r²SCAN predicts that P21/c Hf0.5Zr0.5O2 co-doped with 6.25% La and 3.12% Si on the cation sublattice, charge-compensated by vacancies on 1.56% of O sites (stress-free, one quasi-random Zr15Hf14La2SiO63 cell) (remark: not checked against measurements) has a minimum pseudocubic lattice parameter of 5.192 Å, an intermediate pseudo-cubic cell parameter of 5.206 Å and a longest pseudocubic lattice parameter of 5.374 Å. r²SCAN predicts that antipolar orthorhombic HfO2 (space group Pbca) in which lanthanum and cerium substitute for 6.25% and 3.12% of the cations, respectively, and 1.56% of the oxygen sites are left empty to compensate (stress-free, one quasi-random Hf29La2CeO63 cell) (remark: not checked against measurements) has a minimum pseudocubic lattice parameter of 5.052 Å, an intermediate pseudo-cubic cell parameter of 5.132 Å and a longest pseudocubic lattice parameter of 5.267 Å. GGA-PBEsol gives polar orthorhombic (Pca21) HfO2 with Ca on 3.12% of the cation sites and compensating vacancies on 1.56% of the O sites (clamped to the polar phase's (111) plane at -3% biaxial strain, in its own lowest orientation, one quasi-random Hf31CaO63 cell) (remark: not checked against measurements) a minimum pseudocubic lattice parameter of 4.986 Å, an intermediate pseudo-cubic cell parameter of 5.008 Å and a longest pseudocubic lattice parameter of 5.166 Å. DFT-LDA predicts that monoclinic (P21/c) HfO2 with Gd on 3.12% of cation sites and F on 1.56% of anion sites (stress-free, one quasi-random Hf31GdO63F cell) (remark: not checked against measurements) has a minimum pseudocubic lattice parameter of 5.064 Å, an intermediate pseudo-cubic cell parameter of 5.150 Å and a longest pseudocubic lattice parameter of 5.227 Å. GGA-PBEsol gives Hf0.5Zr0.5O2:Ge (Pca2₁, Ge on 6.25% of cation sites) (clamped to the polar phase's (001) plane at -1% biaxial strain, in its own lowest orientation, one quasi-random Hf15Zr15Ge2O64 cell) (remark: not checked against measurements) a minimum pseudocubic lattice parameter of 4.964 Å, an intermediate pseudo-cubic cell parameter of 5.077 Å and a longest pseudocubic lattice parameter of 5.214 Å. GGA-PBEsol gives vacancy-compensated N-doped ZrO2 (monoclinic, P21/c) with 3.12% N on anion sites and 1.56% vacancies on O sites (clamped to the polar phase's (001) plane at +2% biaxial strain, in its own lowest orientation, Zr32O61N2 cell) (remark: not checked against measurements) a minimum pseudocubic lattice parameter of 5.153 Å, an intermediate pseudo-cubic cell parameter of 5.155 Å and a longest pseudocubic lattice parameter of 5.357 Å. r²SCAN+rVV10 predicts that monoclinic (P21/c) ZrO2 with Ce on 12.5% of the cation sites, with the dopants clustered on neighbouring sites (stress-free, Zr28Ce4O64 cell) has a minimum pseudocubic lattice parameter of 5.181 Å, an intermediate pseudo-cubic cell parameter of 5.275 Å and a longest pseudocubic lattice parameter of 5.328 Å. r²SCAN+rVV10 gives monoclinic P21/c Hf0.5Zr0.5O2 co-doped with Gd (3.12%) and Ta (3.12%) on the cation sublattice (stress-free, one quasi-random Hf15Zr15GdTaO64 cell) (remark: not checked against measurements) a minimum pseudocubic lattice parameter of 5.115 Å, an intermediate pseudo-cubic cell parameter of 5.216 Å and a longest pseudocubic lattice parameter of 5.273 Å. GGA-PBEsol gives HfO2:Ti (Pca2₁, Ti on 6.25% of cation sites) (clamped to the polar phase's (001) plane at +3% biaxial strain, in its own lowest orientation, one quasi-random Hf30Ti2O64 cell) (remark: not checked against measurements) a minimum pseudocubic lattice parameter of 4.924 Å, an intermediate pseudo-cubic cell parameter of 5.148 Å and a longest pseudocubic lattice parameter of 5.375 Å. r²SCAN gives Mg-doped antipolar orthorhombic Pbca Hf0.5Zr0.5O2 with 3.12% Mg on the cation sites and 1.56% charge-compensating O vacancies on the O sites (clamped to the polar phase's (111) plane at -1% biaxial strain, in its own lowest orientation, one quasi-random Zr16Hf15MgO63 cell) (remark: not checked against measurements) a minimum pseudocubic lattice parameter of 5.017 Å, an intermediate pseudo-cubic cell parameter of 5.073 Å and a longest pseudocubic lattice parameter of 5.235 Å. DFT-LDA predicts that Ti-doped monoclinic Hf0.5Zr0.5O2 (P21/c) with 6.25% of cation sites substituted (clamped to the polar phase's (111) plane at +3% biaxial strain, in its own lowest orientation, one quasi-random Hf15Zr15Ti2O64 cell) (remark: not checked against measurements) has a minimum pseudocubic lattice parameter of 4.909 Å, an intermediate pseudo-cubic cell parameter of 5.073 Å and a longest pseudocubic lattice parameter of 5.283 Å. HSE predicts that P21/c ZrO2 co-doped with 6.25% La and 3.12% Ti on the cation sublattice, charge-compensated by vacancies on 1.56% of O sites (stress-free, one quasi-random Zr29La2TiO63 cell) (remark: not checked against measurements) has a minimum pseudocubic lattice parameter of 5.195 Å, an intermediate pseudo-cubic cell parameter of 5.218 Å and a longest pseudocubic lattice parameter of 5.345 Å. DFT-LDA gives Er-doped antipolar orthorhombic Pbca Hf0.5Zr0.5O2 with 18.8% Er on the cation sites and 4.69% charge-compensating O vacancies on the O sites (stress-free, one quasi-random Hf13Zr13Er6O61 cell) (remark: not checked against measurements; the antipolar phase is strongly distorted; a more distorted form of the stress-free antipolar phase is lower) a minimum pseudocubic lattice parameter of 5.046 Å, an intermediate pseudo-cubic cell parameter of 5.088 Å and a longest pseudocubic lattice parameter of 5.163 Å. r²SCAN+rVV10 gives In/Ta co-doped orthorhombic Pbcn Hf0.5Zr0.5O2 with 3.12% In and 3.12% Ta on the cation sites (stress-free, one quasi-random Hf15Zr15InTaO64 cell) (remark: not checked against measurements) a minimum pseudocubic lattice parameter of 4.945 Å, an intermediate pseudo-cubic cell parameter of 5.203 Å and a longest pseudocubic lattice parameter of 5.693 Å. r²SCAN predicts that non-polar orthorhombic (Pbcn) Hf0.5Zr0.5O2 (clamped to the polar phase's (001) plane at 0% biaxial strain, in its own lowest orientation, one quasi-random Hf16Zr16O64 cell) (remark: not checked against measurements) has a minimum pseudocubic lattice parameter of 5.051 Å, an intermediate pseudo-cubic cell parameter of 5.267 Å and a longest pseudocubic lattice parameter of 5.642 Å. DFT-LDA gives Er-doped antipolar orthorhombic Pbca Hf0.5Zr0.5O2 with 6.25% Er on the cation sites and 1.56% charge-compensating O vacancies on the O sites (stress-free, one quasi-random Hf15Zr15Er2O63 cell) (remark: not checked against measurements) a minimum pseudocubic lattice parameter of 4.982 Å, an intermediate pseudo-cubic cell parameter of 5.042 Å and a longest pseudocubic lattice parameter of 5.203 Å.